{"compound": "Na2InAlSe3S", "space_group": "P1", "method": "DFT-r2SCAN", "static k value": 7.7}
{"compound": "rhombohedral Bi2Te3", "system": "+1.5% uniaxial deformation along [11-20]", "method": "r2SCAN+D3(BJ)", "strain energy E_s [meV/atom]": 1.214, "stress along the uniaxial loading direction (positive for tension) [GPa]": 0.733}
{"compound": "TiNbMoCu", "space_group": "F-43m", "system": "+1% biaxial strain parallel to (001)", "method": "PET-MAD-S 1.6 (machine-learned potential)", "remark": "without LO-TO splitting", "highest-frequency Γ mode without LO–TO splitting [1/cm]": 237}
{"compound": "Pd2NiGe4", "space_group": "R-3m", "method": "MACE-MPA-0 (machine-learned potential)", "average volume per atom [Å3/atom]": 16.7}